Compound & Symmetry & Theory & Electronic density of states near the Fermi level (within about 0.2 eV) [states/eV per atom] & Average v$_{F}$ [10⁵ m/s] \\
\hline
CuBi & R-3m & DFT (r2SCAN) & 0.453 & 12.22 \\